Calculated properties

tetragonal GaAlN2 (100) surface (P-4m2), 4.7 Å thick layer by LDA => ionization energy 5.58 eV
Mo3CrN4 (P-6m2), (11-20) surface, 7.0 Å film by r2SCAN (remark: doubtful) => calculated band gap 0.00 eV
BaHfZn2 (P4/mmm), (110) surface, 5.0 Å film by PBE => work function 2.81 eV
rhombohedral Hf4TiC5 (R-3m) by r2SCAN => density of states within about 0.4 eV of the Fermi level 0.133 states/eV per atom
orthorhombic Zn3CdTe2Se2 (Fmm2) by PET-MAD-S 1.6 (machine-learned potential) => transverse speed of sound in a polycrystal 2.019 km/s, elastic Debye temperature 223.8 K
Bi4S3Se3 (Pm), Pb substituting for Bi (site 7 of 8), 1 in 16 by rVV10 => calculated widest gap near the Fermi level 1.143 eV, calculated gap between filled and empty levels 0.000 eV
orthorhombic InGaAlAs3 (100) surface (Imm2), 8.2 Å thick layer by PBEsol+D3 => ionization energy 5.02 eV
rutile GeO2, substitutional Si impurity at the Ge site (Si_Ge), 1 out of 8 by PBE => lattice constant a 4.455 Å, lattice constant c 2.880 Å, mean distance from the doped site to its 6 nearest neighbours 1.830 Å, change in volume per atom -2.280 %
B2 FeRh (110) surface, 8.4 Å thick layer by PBEsol => magnetic moment 2.08 μB per atom
orthorhombic WMoTe4 (Pmmn) by rev-vdW-DF2 => volume 25.4 Å³ per atom
cubic CsRbLiInCl6 (F-43m), substitutional Ge impurity at the In site (Ge_In), 1 out of 4 by PBE (remark: doubtful) => net spin moment of the cell 1 μB
orthorhombic ZrTiPb2 (Pmma), substitutional W impurity at the Ti site (W_Ti), 25% W doping by LDA => lattice constant a 8.370 Å, lattice constant b 4.046 Å, lattice constant c 5.041 Å, mean distance from the doped site to its 12 nearest neighbours 3.137 Å, change in volume per atom -0.586 %
In5P3Sb2 (Cm), neutral P vacancy (site 3 of 3), 30-atom cell, from the pure elements by r2SCAN (remark: doubtful) => formation energy 2.51 eV
monoclinic Sn2Si3Ge5 (C2) by r2SCAN+rVV10 (remark: doubtful: it includes the strain energy of another functional's geometry) => formation energy 0.04 eV per atom
MgZn2O3 (Cm), neutral Zn vacancy (site 2 of 4), 36-atom cell, from the pure elements by MACE-MPA-0+D3(BJ) (machine-learned potential) => formation energy 4.37 eV
monoclinic Pb3ZrTi2O9 (Cm), substitutional F impurity at the O site (F_O) (site 3 of 6), 1 out of 18 by r2SCAN (remark: doubtful: it includes the strain energy of another functional's geometry) => substitution energy -0.11 eV
LaCo2Ge (R-3m), (11-20) surface, 8.1 Å film by PBE (remark: doubtful: it includes the strain energy of another functional's geometry) => surface energy 1.29 J/m²
monoclinic Si5C4Ge (Cm), neutral Cu interstitial (Cu_i), pure-element reservoirs, 30-atom supercell by PBEsol => formation energy 3.20 eV
InGaAs2 (P3m1), (11-20) surface, 6.3 Å film by r2SCAN+D4 => electron affinity 4.35 eV
α-GeSe (Pnma) by PBE0@PBE => calculated band gap 1.71 eV; vs expt.: band gap = 1.16 eV (orthorhombic)
Rh3IrO8 (C2/m), neutral O vacancy (site 3 of 3), 24-atom cell by SCAN => density of states within about 0.4 eV of the Fermi level 0.563 states/eV per atom
trigonal ZrSnSSe3 (P3m1), substitutional P impurity at the S site (P_S), 1 out of 4 by PBE+D3(BJ) => substitution energy 2.34 eV
cubic Cd4TeS3 (P-43m) by PBE+D4 => calculated widest gap near the Fermi level 0.695 eV, calculated gap between filled and empty levels 0.695 eV
orthorhombic W3Mo2 (Fmmm), substitutional Nb impurity at the W site (Nb_W) (next to 2 Mo and 6 W), 16.7% Nb doping by AM05 => density of states within about 0.4 eV of the Fermi level 0.523 states/eV per atom